Computed values

ωB97X-D3(BJ) gives gaseous Ph⁻ (singlet, anion of: phenyl radical) a ZPE of 2.333 eV.